tetragonal ordered SrMg0.25Zn0.75 (I41/amd, tetragonal) / PET-OMAD-S (machine-learned potential) / bulk modulus B 26 GPa
tetragonal Hf1 Ir6 Sn1 (P4/mmm, tetragonal) / PET-OMat-S (machine-learned potential) / bulk modulus B 247 GPa
cubic Pd1 Y1 (Pm-3m, cubic) / DFT (PBEsol) / bulk modulus B 100 GPa
cubic Ag1 Ni7 (Fm-3m, cubic) / PET-OMat-S (machine-learned potential) / bulk modulus B 184 GPa